First-principles data

We ran PBE+D3(BJ) on trigonal GaB3N2P2 (space group P3m1, no. 156) and found that its heat of formation is -0.26 eV/atom.